With r2SCAN, we obtain for neutral tin on the iridium site (Sn_Ir) (4-fold site) in SnGaIr2Ba (P4/nmm, #129) (30 atoms/cell) a density of states within about 0.4 eV of the Fermi level of 0.516 states/eV per atom.